LAK on r2SCAN geometries predicts that an O atom (bonded to 1 Ga and 2 Zn; 2.11 Å from the defect) at interstitial H (charge +1; as a hydroxyl; nearest metals Zn at 2.5 Å, Zn at 2.5 Å, In at 2.6 Å, Zn at 2.7 Å and Ga at 3.1 Å) in amorphous InGaZnO4 (remark: such values missed their lab check; a learned potential made the glass; includes a lasting rearrangement of the glass; the sign means little, as η is near 1) has a quadrupole coupling C_Q of ¹⁷O of -3.34 MHz.